formula; system; theory; remark; zinc-67 nuclear quadrupole coupling constant (NQCC) [MHz]; local spin population from Voronoi analysis [electrons]
zincite (ZnO); oxygen divacancy (VO–VO), charge +1, spin 1/2, about C1 symmetry, nucleus: Zn with 3 O at 1.93 to 1.94 Å, 3.35 Å from the atom with the most spin; DD-PBE0 on HSE06 geometries; this charge is never the stable one; 44.6; 0.158